Computed values

crystal	system	functional	remark	median over 5 cells of the minimum solution energy (relative to the free gas, negative if bound) [eV]	E_sol + ΔZPE (lowest-energy site, free-gas reference, negative if bound, median of 5 cells) [eV]
a-La2Si2O7	one triplet O2 molecule	r2SCAN+rVV10	not checked against measurements; a learned potential made the glass; the search can miss sites where the gas takes an electron or reacts	0.06	0.10